{"formula": "SiCl4 adsorbed on Si-terminated tetragonal WSi2(112) precovered with 8.0 Cl per nm²", "case": "1.24 nm² cell", "xc": "rev-vdW-DF2", "remark": "the surface itself rearranges; the layer has a lower arrangement that the search missed; may include a further rebuilding of the surface", "q_ads (Bader) [e]": 0.00, "ΔΦ (after minus before adsorption) [eV]": 0.00, "wavenumber of the stiffest harmonic adsorbate mode [1/cm]": 593}